Formula  Case  Method  Calculated smallest direct gap [eV]
SSeSn  freestanding sheet  PBEsol  1.307